DFT results

DFT-r2SCAN run on monoclinic PbU2S5 (space group P21/c) finished: net magnetic moment = 0.50 μB/atom
DFT-r2SCAN run on hexagonal Sc3MnAl3Sn2 (space group P-62m) finished: net magnetic moment = 0.00 μB/atom
DFT-r2SCAN run on LaO2 (space group P-1) finished: net magnetic moment = 0.11 μB/atom
DFT-r2SCAN run on rhombohedral Y3Co7Zn2 (space group R-3m) finished: net magnetic moment = 0.74 μB/atom